Simulation summary

r2SCAN+rVV10 predicts that Tl2PtI6 (P21/c) has a total magnetic moment per atom of 0.00 μ_B/atom.
r2SCAN+U gives ordered K1.5Na1.5Ni2O4 (P1, No. 1) an enthalpy of formation of -1.31 eV atom⁻¹.